Simulation summary

Compound & Symmetry & Theory & Result \\
\hline
La2Cu4InSn3 & P-4m2 & r2SCAN & volume-normalised absorption cross-section of a small spherical particle in water over 400–700 nm 16 μm²/μm³; volume-normalised absorption cross-section of a small spherical particle in water over 700–1350 nm 7.5 μm²/μm³ \\
Fe4Al3 & I4/mmm & r2SCAN & energy width ΔE of the hyperbolic window 0.00 eV; avg. Im ε_inter for λ from 800 to 2500 nm 47 \\
MgPd3Au2 & Cmmm & r2SCAN & ε2^inter(3 eV) 12; ε2^inter(5 eV) 5.3 \\
NiCo3O8 & Cmc2_1 & r2SCAN+U & ΔEf -0.77 eV/atom \\
Mg9Fe3Al8Si12O48 & P1 & r2SCAN+U & energy offset ΔE to the next same-spin valence band 0.00 eV; ΔE to VB top of opposite spin 0.02 eV \\
Cu6ZnSi & P-6m2 & r2SCAN & incompressibility 159 GPa \\
CaCO3 & P21 & r2SCAN & theoretical min. direct gap 5.69 eV \\
Ba3GaO4F & I4/mcm & r2SCAN & O quadrupolar coupling magnitude 2.95 MHz; highest pure quadrupole resonance frequency of oxygen 0.841 MHz; principal EFG component Vzz at the F site 1.23 ×10²¹ V/m²; asymmetry parameter of the electric field gradient at F 0.00 \\